Calculated properties

SrInAlTe4 in P4/nbm | PET-OMat-S (machine-learned potential) | E_f -0.8 eV atom⁻¹
BaLaAl2O6 in #225, potassium-on-lanthanum substitution, 1 in 4 | r2SCAN | unit-cell parameter a 7.709 Å | ⟨d_NN⟩ (dopant site, 12-fold coordination) 2.819 Å | atomic volume change ΔΩ/Ω_0 0.560 %
Hf5Pt3 in P63/mcm, neutral Hf vacancy (5-fold site), 32-atom cell, Hf-rich | PET-MAD-S 1.6 (machine-learned potential) | defect formation enthalpy ΔH_f 3.1 eV
Ca2Mg10Al3Ga in #5 | BEEF-vdW (remark: doubtful: it includes the strain energy of another functional's geometry) | energy of mixing ΔE_mix (reference states: CaMg5Ga2 and CaMg5Al2, both in space group Immm) 10.38 meV per atom
YPd2Al3 in #191, nickel-on-aluminum substitution, 1 in 18 | r2SCAN | unit-cell parameter a 5.337 Å | lattice parameter c 4.212 Å | ⟨d_NN⟩ (dopant site, 8-fold coordination) 2.577 Å | atomic volume change ΔΩ/Ω_0 -0.871 %
AuOCl in R-3, H substituting for O, 1 in 12 | r2SCAN | substitution energy 1.5 eV
FeCo3Pd3 in #44, (100) slab, 4.0 Å film | HSE06 (remark: doubtful: it includes the strain energy of another functional's geometry) | surface energy σ 1.7 J m⁻²
SrAu2SnS4 in I222, (010) surface, 11.4 Å film | HSE06 | electron affinity (EA) 3.8 eV
CrNi2 in #139, neutral chromium monovacancy, 27-atom cell, Ni-rich | r2SCAN | defect formation enthalpy ΔH_f 2.0 eV
SeO2 in #26 | RS-DDH | onset of the high-absorption region (α ≥ 10/μm) 6.350 eV | optical reflectivity at a wavelength of 589 nm 10.53 % | RI at 589 nm 1.960 | extinction coefficient k at 589 nm 0.000 | RI at 193 nm 3.114 | extinction coefficient k at 193 nm 0.261 [expt.: SeO2 (P42/mbc): refractive index 1.76 (at 589 nm)]
Sc4HfAl2 in #166, (0001) slab, 21.8 Å film | optB88-vdW | vacuum work function 2.9 eV
Ag4Cu in #63, (100) slab, 4.0 Å film | LDA | vacuum work function 4.7 eV
TiNbTa8Mo2 in #2 | r2SCAN | mass per unit volume 14.06 g/cm3 | mean nearest-neighbor separation 2.764 Å | unit-cell parameter a 5.424 Å | lattice parameter b 5.432 Å | lattice parameter c 7.319 Å | Nb–neighbour distance averaged over the 8 closest atoms 2.842 Å
ordered GaSb0.25P0.75 in #186 | BEEF-vdW | energy of mixing ΔE_mix (reference states: GaP and GaSb, both in space group P63mc) 45.85 meV per atom
MgNiSi in #62, (010) slab, 11.9 Å film | PBEsol | vacuum work function 4.5 eV
wurtzite MnTe in P63mc | PBEsol (remark: not the ground state) | net magnetic moment μ 2.5 μB per atom